Computed values

Crystal	System	Functional	Remark	Theoretical ε̄_d(maj) − E_V of the in-gap Nb d level, majority spin [eV]	Theoretical lower edge of the majority-spin in-gap Nb d band relative to the VBM [eV]	Theoretical majority-spin Nb d gap-level top, E − E_VBM [eV]	Filling of the majority-spin Nb d level in the gap [%]	Localisation on the Nb atom of the majority-spin in-gap Nb d band [%]
MgZnO2 (Pmc21) with Nb on 6.25% of the Zn sites (1.3×10²¹ cm⁻³)	ordered alloy, periodic array of neutral dopants, at the undoped r2SCAN lattice, no spin-orbit coupling	TASK on r²SCAN geometries	not checked against measurements	3.27	3.27	3.28	100	81